Relaxed structures from a DFT study of the gas-phase protolysis SiH2I2 + (CH3)3CNH2 → SiHI2NHC(CH3)3 + H2

They can include metastable forms and fragments. Learned potentials proposed many of the starting structures.

A free molecule (4 C, 11 H, 2 I, 1 N and 1 Si atoms, singlet), relaxed in ωB97X-D3(BJ):
19
pbc="F F F"
C 0.824 1.229 -0.367
H 0.132 1.927 -0.862
H 0.99 1.57 0.668
H 1.793 1.277 -0.887
C 0.281 -0.202 -0.404
C 1.258 -1.156 0.296
H 2.234 -1.164 -0.215
H 0.863 -2.185 0.291
H 1.413 -0.855 1.343
C 0.065 -0.639 -1.858
H -0.356 -1.657 -1.899
H -0.633 0.043 -2.367
H 1.019 -0.646 -2.41
N -1.029 -0.234 0.277
H -1.475 -1.14 0.235
Si -1.595 0.799 1.494
H -1.625 2.216 1.094
I -0.323 0.758 3.573
I -3.838 0.058 1.998
